First-principles data

At the transition-state theory on ωB97M-V//r2SCAN+rVV10 level, (ethylcyclopentadienyl)(pyrrolyl)ruthenium adsorbed on amorphous HfO2 with 6.7 OH per nm² (1.19 nm² cell) (remark: not checked against measurements; one patch of a glass that a learned potential made) shows a Arrhenius activation energy of molecular desorption (250 °C) of 1.91 eV, a log10 of the rate constant of molecular desorption in s⁻¹ (150 °C) of -4.2, a log10 of the rate constant of molecular desorption in s⁻¹ (250 °C) of 0.2, a log10 of the rate constant of molecular desorption in s⁻¹ (350 °C) of 3.2 and a log10 of the rate constant of molecular desorption in s⁻¹ (450 °C) of 5.3.
At the transition-state theory on r2SCAN+rVV10 level, bis(cyclopentadienyl)ruthenium adsorbed on a full inhibitor layer of bis(dimethylamino)dimethylsilane (bound by SiMe2(NMe2)2 + H* → SiC4H12N* + C2H7N; 2.1 per nm²), less one molecule per cell, on a-SiO2 (4.1 OH/nm²) (1.45 nm² periodic slab model) (remark: not checked against measurements; one patch of a glass that a learned potential made; the reference layer relaxed to a lower form; the slab has a lower form; with estimated vibrations) shows a Arrhenius activation energy of molecular desorption (250 °C) of 0.58 eV, a log10 of the prefactor of molecular desorption in s⁻¹ (250 °C) of 16.3, a log10 of the rate constant of molecular desorption in s⁻¹ (150 °C) of 9.4, a log10 of the rate constant of molecular desorption in s⁻¹ (250 °C) of 10.7 and a log10 of the rate constant of molecular desorption in s⁻¹ (350 °C) of 11.6.
According to transition-state theory on rev-vdW-DF2//r2SCAN+rVV10, MoCl5 adsorbed on a full inhibitor layer of trichloro(propyl)silane (bound by Si(nPr)Cl3 → SiC3H7* + 3 Cl*; 2.0 per nm²), less one molecule per cell, on Mo (110), bare (1.54 nm² periodic slab model) (remark: not checked against measurements; its electronic state is in doubt; the inhibitors move aside, over an unknown barrier; the reference layer relaxed to a lower form; with estimated vibrations) has a Arrhenius activation energy of molecular desorption (400 °C) of 4.86 eV, a log10 of the rate constant of molecular desorption in s⁻¹ (250 °C) of -28.8, a log10 of the rate constant of molecular desorption in s⁻¹ (400 °C) of -18.3 and a log10 of the rate constant of molecular desorption in s⁻¹ (550 °C) of -11.7.
At the transition-state theory on ωB97M-V//r2SCAN+rVV10 level, dicarbonyl(methylcyclopentadienyl)(nitrosyl)molybdenum adsorbed on a full inhibitor layer of acetylacetone (enol) (bound by Hacac + OH* → C5H7O2* + H2O; 3.6 per nm²), less one molecule per cell, on a-Al2O3 (7.2 OH/nm²) (1.11 nm² periodic slab model) (remark: not checked against measurements; one patch of a glass that a learned potential made; the slab has a lower form; with estimated vibrations) shows a Arrhenius activation energy of molecular desorption (250 °C) of 0.62 eV, a log10 of the rate constant of molecular desorption in s⁻¹ (150 °C) of 10.4, a log10 of the rate constant of molecular desorption in s⁻¹ (250 °C) of 11.9 and a log10 of the rate constant of molecular desorption in s⁻¹ (350 °C) of 12.8.
At the transition-state theory on r2SCAN+rVV10 level, MoCl5 adsorbed on a full inhibitor layer of butanoic acid (bound by nPrCOOH + NH2* → C4H7O2* + NH3; 4.3 per nm²), less one molecule per cell, on amorphous Si3N4 with 4.3 NH2 and 4.3 NH per nm² (1.16 nm² cell) (remark: not checked against measurements; one patch of a glass that a learned potential made; the slab has a lower form; with estimated vibrations) shows a Arrhenius activation energy of molecular desorption (400 °C) of 0.96 eV, a log10 of the prefactor of molecular desorption in s⁻¹ (400 °C) of 19.1, a log10 of the rate constant of molecular desorption in s⁻¹ (250 °C) of 9.8, a log10 of the rate constant of molecular desorption in s⁻¹ (400 °C) of 11.9 and a log10 of the rate constant of molecular desorption in s⁻¹ (550 °C) of 13.2.
At the transition-state theory on optB88-vdW//r2SCAN+rVV10 level, tetrakis(dimethylamido)hafnium adsorbed on a full inhibitor layer of iodoethane (bound by EtI → C2H5* + I*; 2.7 per nm²), less one molecule per cell, on Cu (111), bare (1.48 nm² periodic slab model) (remark: not checked against measurements; with estimated vibrations) shows a Arrhenius activation energy of molecular desorption (250 °C) of 1.10 eV, a log10 of the rate constant of molecular desorption in s⁻¹ (150 °C) of 5.9, a log10 of the rate constant of molecular desorption in s⁻¹ (250 °C) of 8.5 and a log10 of the rate constant of molecular desorption in s⁻¹ (350 °C) of 10.2.
At the transition-state theory on optB88-vdW//r2SCAN+rVV10 level, MoCl5 adsorbed on a full inhibitor layer of diethyl sulfide (bound by Et2S → C2H5S* + C2H5*; 2.7 per nm²) on bare W(110) (1.48 nm² cell) (remark: not checked against measurements; the inhibitors move aside, over an unknown barrier; with estimated vibrations) shows a Arrhenius activation energy of molecular desorption (400 °C) of 3.47 eV, a log10 of the rate constant of molecular desorption in s⁻¹ (250 °C) of -14.7, a log10 of the rate constant of molecular desorption in s⁻¹ (400 °C) of -7.3 and a log10 of the rate constant of molecular desorption in s⁻¹ (550 °C) of -2.6.
According to transition-state theory on r2SCAN+rVV10, dimethylbis(methylcyclopentadienyl)hafnium adsorbed on amorphous WO3 with 4.1 OH per nm² (a model of tungsten's native oxide) (1.46 nm² cell) (remark: not checked against measurements; one patch of a glass that a learned potential made) has a Arrhenius activation energy of molecular desorption (250 °C) of 0.88 eV, a log10 of the prefactor of molecular desorption in s⁻¹ (250 °C) of 17.7, a log10 of the rate constant of molecular desorption in s⁻¹ (150 °C) of 7.2, a log10 of the rate constant of molecular desorption in s⁻¹ (250 °C) of 9.2, a log10 of the rate constant of molecular desorption in s⁻¹ (350 °C) of 10.6 and a log10 of the rate constant of molecular desorption in s⁻¹ (450 °C) of 11.5.
At the transition-state theory on optB88-vdW//r2SCAN+rVV10 level, H2 adsorbed on TiN(111) capped by 1 ML O in the next-layer N positions, with one in three O bearing H (0.93 nm² periodic slab model) (remark: not checked against measurements) shows a Arrhenius activation energy of molecular desorption (250 °C) of 0.01 eV, a log10 of the rate constant of molecular desorption in s⁻¹ (150 °C) of 12.6, a log10 of the rate constant of molecular desorption in s⁻¹ (250 °C) of 12.6, a log10 of the rate constant of molecular desorption in s⁻¹ (350 °C) of 12.6 and a log10 of the rate constant of molecular desorption in s⁻¹ (450 °C) of 12.6.
According to transition-state theory on r2SCAN+rVV10, SnCl4 adsorbed on Ge(100) (2×1) reconstructed surface with every dimer atom capped by one H (1.28 nm² periodic slab model) (remark: not checked against measurements) has a Arrhenius activation energy of molecular desorption (250 °C) of 0.34 eV, a log10 of the prefactor of molecular desorption in s⁻¹ (250 °C) of 16.0, a log10 of the rate constant of molecular desorption in s⁻¹ (150 °C) of 11.9 and a log10 of the rate constant of molecular desorption in s⁻¹ (250 °C) of 12.7.
At the transition-state theory on optB88-vdW//r2SCAN+rVV10 level, HfCl4 adsorbed on pristine TiC(100) (1.21 nm² periodic slab model) (remark: not checked against measurements) shows a Arrhenius activation energy of molecular desorption (250 °C) of 2.57 eV, a log10 of the rate constant of molecular desorption in s⁻¹ (150 °C) of -12.3, a log10 of the rate constant of molecular desorption in s⁻¹ (250 °C) of -6.4, a log10 of the rate constant of molecular desorption in s⁻¹ (350 °C) of -2.5 and a log10 of the rate constant of molecular desorption in s⁻¹ (450 °C) of 0.4.
According to transition-state theory on ωB97M-V//r2SCAN+rVV10, MoO2Br2 adsorbed on a-Ta2O5 (4.7 OH/nm²) (1.27 nm² periodic slab model) (remark: not checked against measurements; includes a surface proton's move; one patch of a glass that a learned potential made; the slab has a lower form) has a Arrhenius activation energy of molecular desorption (250 °C) of 1.32 eV, a log10 of the rate constant of molecular desorption in s⁻¹ (150 °C) of 2.8, a log10 of the rate constant of molecular desorption in s⁻¹ (250 °C) of 5.8, a log10 of the rate constant of molecular desorption in s⁻¹ (350 °C) of 7.8 and a log10 of the rate constant of molecular desorption in s⁻¹ (450 °C) of 9.3.
According to transition-state theory on rev-vdW-DF2//r2SCAN+rVV10, MoO2Cl2 adsorbed on a full inhibitor layer of bis(dimethylamino)dimethylsilane (bound by SiMe2(NMe2)2 + H* → SiC4H12N* + C2H7N; 2.0 per nm²) on a-TiO2 (4.1 OH/nm²) (1.46 nm² periodic slab model) (remark: not checked against measurements; one patch of a glass that a learned potential made; with estimated vibrations) has a Arrhenius activation energy of molecular desorption (400 °C) of 0.89 eV, a log10 of the rate constant of molecular desorption in s⁻¹ (250 °C) of 8.6, a log10 of the rate constant of molecular desorption in s⁻¹ (400 °C) of 10.5 and a log10 of the rate constant of molecular desorption in s⁻¹ (550 °C) of 11.7.